Task: estimate the ωB97M-V//ωB97X-D3(BJ) result for the reactant complex of the gas-phase ligand exchange NiCp2 + AlH3 → NiHCp + AlH2Cp (2S+1 = 3) (remark: not checked against measurements).
Answer: H(298 K) − ΣH(free reactants, 298 K) -18.1 kJ/mol

Q: What does ωB97M-V//ωB97X-D3(BJ) give for the product complex of the gas-phase silylation Cu(P(CH3)3)Cp + SiH4 → Cu(P(CH3)3)(SiH3) + CpH (singlet state) (remark: not checked against measurements)?
A: The H(298 K) − ΣH(free reactants, 298 K) is 37.7 kJ/mol.

Task: estimate the PW6B95-D3(BJ)//ωB97X-D3(BJ) result for the reactant complex of the gas-phase reaction MoO2Br2 + C6H5OH → MoO(OC6H5)(OH)Br2 (singlet; second reactant: a molecular model of a phenolic hydroxyl; surface modeled: an oxidised carbon mask, or a resist) (remark: not checked against measurements).
Answer: H(298 K) − ΣH(free reactants, 298 K) -27.8 kJ/mol

Q: What does ωB97M-V//ωB97X-D3(BJ) give for the reactant complex of the gas-phase reaction CH3C(O)OH + SiF(OSiH3)3 → HF + Si(OSiH3)3(OC(O)(CH3)) (singlet; second reactant: a molecular model of a fluoride; surface modeled: silica) (remark: not checked against measurements)?
A: The H(298 K) − ΣH(free reactants, 298 K) is -39.4 kJ/mol.

Q: What does ωB97M-V//ωB97X-D3(BJ) give for an intermediate formed when Ga(CH3)3 undergoes gas-phase ligand exchange with BH3 to yield GaH(CH3)2 and BH2CH3 (singlet state, old and new bonds both present) (remark: not checked against measurements)?
A: The H(298 K) − ΣH(free reactants, 298 K) is -109.1 kJ/mol.

Q: What does PBE0-D3(BJ)//ωB97X-D3(BJ) give for an intermediate formed when NbI5 undergoes gas-phase ligand exchange with BH3 to yield NbHI4 and BH2I (singlet state, old and new bonds both present) (remark: not checked against measurements)?
A: The H(298 K) − ΣH(free reactants, 298 K) is -93.7 kJ/mol.

Task: estimate the ωB97M-V//ωB97X-D3(BJ) result for an intermediate formed when TiF4 undergoes gas-phase ligand exchange with BH3 to yield TiHF3 and BH2F (singlet state, old and new bonds both present) (remark: not checked against measurements).
Answer: H(298 K) − ΣH(free reactants, 298 K) -36.3 kJ/mol

Q: What does PBE0-D3(BJ)//ωB97X-D3(BJ) give for the post-reaction complex of the ligand exchange MoF6 + Zn(C2H5)2 → Mo(C2H5)F5 + Zn(C2H5)F in the gas phase (singlet state) (remark: not checked against measurements)?
A: The H(298 K) − ΣH(free reactants, 298 K) is -100.9 kJ/mol.

Task: estimate the PBE0-D3(BJ)//ωB97X-D3(BJ) result for the initial complex of TaCl5 with Al(C2H5)3 on the gas-phase ligand-exchange pathway to Ta(C2H5)Cl4 + Al(C2H5)2Cl (singlet state) (remark: not checked against measurements).
Answer: H(298 K) − ΣH(free reactants, 298 K) -42.8 kJ/mol

Q: What does PW6B95-D3(BJ)//ωB97X-D3(BJ) give for an intermediate formed when TaBr5 undergoes gas-phase ligand exchange with Al(CH3)3 to yield Ta(CH3)Br4 and Al(CH3)2Br (singlet state, old and new bonds both present) (remark: not checked against measurements)?
A: The H(298 K) − ΣH(free reactants, 298 K) is -81.9 kJ/mol.

Q: What does r²SCAN-D4//ωB97X-D3(BJ) give for the product complex of the gas-phase ligand exchange MoO2F2 + AlH(CH3)2 → MoH(O)2F + Al(CH3)2F (singlet) (remark: not checked against measurements)?
A: The H(298 K) − ΣH(free reactants, 298 K) is -174.9 kJ/mol.

Q: What does ωB97M-V//ωB97X-D3(BJ) give for the post-reaction complex of the ligand exchange MoO2Br2 + Al(CH3)3 → MoO2(CH3)Br + Al(CH3)2Br in the gas phase (singlet state) (remark: not checked against measurements)?
A: The H(298 K) − ΣH(free reactants, 298 K) is -142.5 kJ/mol.

Q: What does r²SCAN-D4//ωB97X-D3(BJ) give for an intermediate of the gas-phase ligand exchange GaF3 + AlH3 → GaHF2 + AlH2F (singlet, with both the old and the new bonds) (remark: not checked against measurements)?
A: The H(298 K) − ΣH(free reactants, 298 K) is -206.1 kJ/mol.

Q: What does r²SCAN-D4//ωB97X-D3(BJ) give for the reactant complex of the gas-phase reaction HfCpCl3 + SiH3NHSiH3 → Hf(N(SiH3)2)CpCl2 + HCl (singlet; second reactant: a molecular model of an imide bridge; surface modeled: silicon nitride) (remark: not checked against measurements)?
A: The H(298 K) − ΣH(free reactants, 298 K) is -23.0 kJ/mol.

Q: What does PW6B95-D3(BJ)//ωB97X-D3(BJ) give for the reactant complex of the gas-phase abstraction Ir(MeCp)(chd) + H → Ir(cyclo[C(CH2)CHCHCHCH])(chd) + H2 (doublet; chd: 1,3-cyclohexadiene) (remark: not checked against measurements)?
A: The H(298 K) − ΣH(free reactants, 298 K) is 2.6 kJ/mol.

Q: What does PW6B95-D3(BJ)//ωB97X-D3(BJ) give for the reactant complex of the gas-phase oxidative addition Rh(MeCp) + H2O → RhH(MeCp)(OH) (triplet) (remark: not checked against measurements)?
A: The H(298 K) − ΣH(free reactants, 298 K) is -51.3 kJ/mol.

Q: What does ωB97M-V//ωB97X-D3(BJ) give for an intermediate formed when MoO2F2 undergoes gas-phase ligand exchange with BH3 to yield MoH(O)2F and BH2F (singlet, whose only reacting bonds are the old Mo-F and the new Mo-H, off the path) (remark: not checked against measurements)?
A: The H(298 K) − ΣH(free reactants, 298 K) is -89.2 kJ/mol.

Q: What does PW6B95-D3(BJ)//ωB97X-D3(BJ) give for the reactant-side complex on the gas-phase abstraction pathway from SnCl2 + H to SnCl + HCl (doublet spin state) (remark: not checked against measurements)?
A: The H(298 K) − ΣH(free reactants, 298 K) is -96.7 kJ/mol.

Q: What does PW6B95-D3(BJ)//ωB97X-D3(BJ) give for the gas-phase adduct of IrF6 with SiH3N(CH3)2 preceding ligand exchange to Ir(N(CH3)2)F5 and SiH3F (on the quartet potential energy surface) (remark: not checked against measurements; strong spin-orbit coupling is left out)?
A: The H(298 K) − ΣH(free reactants, 298 K) is -138.0 kJ/mol.

Task: estimate the PW6B95-D3(BJ)//ωB97X-D3(BJ) result for the initial complex of RhF6 with BH3 on the gas-phase ligand-exchange pathway to RhHF5 + BH2F (on the quartet potential energy surface) (remark: not checked against measurements).
Answer: H(298 K) − ΣH(free reactants, 298 K) -215.4 kJ/mol

Q: What does ωB97M-V//ωB97X-D3(BJ) (ωB97X-V for some structures) give for an intermediate formed en route to RuH(O)3(BH2O) in the gas-phase addition reaction between RuO4 and BH3 (singlet state, old and new bonds both present) (remark: not checked against measurements)?
A: The H(298 K) − ΣH(free reactants, 298 K) is -30.5 kJ/mol.

Q: What does r²SCAN-D4//ωB97X-D3(BJ) give for the reactant complex of the gas-phase oxidative addition Rh(acac)(CO) + N2H4 → Rh(acac)(NH2)2(CO) (singlet; acac: acetylacetonate) (remark: not checked against measurements)?
A: The H(298 K) − ΣH(free reactants, 298 K) is -180.4 kJ/mol.

Q: What does ωB97M-V//ωB97X-D3(BJ) give for the reactant complex (RC) for the abstraction WF6(g) + SiCl3(g) → WF5(g) + SiCl3F(g) (doublet spin state) (remark: not checked against measurements; strong spin-orbit coupling is left out)?
A: The H(298 K) − ΣH(free reactants, 298 K) is -5.6 kJ/mol.

Q: What does PBE0-D3(BJ)//ωB97X-D3(BJ) give for the reactant adduct in the vapor-phase protolysis step RuF5 + N2H4 → Ru(NH2NH)F4 + HF (on the quartet potential energy surface) (remark: not checked against measurements; spin-contaminated)?
A: The H(298 K) − ΣH(free reactants, 298 K) is -166.6 kJ/mol.

Q: What does PBE0-D3(BJ)//ωB97X-D3(BJ) give for the reactant complex of the gas-phase ligand exchange MoH2Cp2 + AlCl3 → MoHCp2Cl + AlHCl2 (singlet state) (remark: not checked against measurements)?
A: The H(298 K) − ΣH(free reactants, 298 K) is -148.3 kJ/mol.

Q: What does ωB97M-V//ωB97X-D3(BJ) give for the pre-addition complex of MoO2I2 with NH3 en route to Mo(NH2O)(OH)I2 in the gas phase (singlet state) (remark: not checked against measurements)?
A: The H(298 K) − ΣH(free reactants, 298 K) is -62.6 kJ/mol.

Q: What does r²SCAN-D4//ωB97X-D3(BJ) give for the product complex of the gas-phase ligand exchange GaF3 + AlH(CH3)2 → GaHF2 + Al(CH3)2F (singlet) (remark: not checked against measurements)?
A: The H(298 K) − ΣH(free reactants, 298 K) is -328.4 kJ/mol.

Task: estimate the PW6B95-D3(BJ)//ωB97X-D3(BJ) result for the product complex for the gas-phase abstraction reaction RhCl3 + SiH3 → RhCl2 + SiH3Cl (doublet spin state) (remark: not checked against measurements; a ground state's spin is unsure).
Answer: H(298 K) − ΣH(free reactants, 298 K) -319.0 kJ/mol

Task: estimate the PBE0-D3(BJ)//ωB97X-D3(BJ) result for the reactant complex (RC) for the abstraction HfCl4(g) + CH3(g) → HfCl3(g) + CH3Cl(g) (doublet spin state) (remark: not checked against measurements; strong spin-orbit coupling is left out).
Answer: H(298 K) − ΣH(free reactants, 298 K) -18.0 kJ/mol

Q: What does PW6B95-D3(BJ)//ωB97X-D3(BJ) give for the reactant complex of the gas-phase abstraction TiCpCl3 + SiH3 → TiCpCl2 + SiH3Cl (doublet spin state) (remark: not checked against measurements)?
A: The H(298 K) − ΣH(free reactants, 298 K) is -9.5 kJ/mol.

Q: What does PW6B95-D3(BJ)//ωB97X-D3(BJ) give for the initial complex of MoO2I2 with AlH(CH3)2 on the gas-phase ligand-exchange pathway to MoH(O)2I + Al(CH3)2I (singlet state) (remark: not checked against measurements)?
A: The H(298 K) − ΣH(free reactants, 298 K) is -94.8 kJ/mol.

Q: What does r²SCAN-D4//ωB97X-D3(BJ) give for the product complex of the gas-phase ligand exchange MoCl5 + Al(CH3)3 → Mo(CH3)Cl4 + Al(CH3)2Cl (doublet) (remark: not checked against measurements)?
A: The H(298 K) − ΣH(free reactants, 298 K) is -151.7 kJ/mol.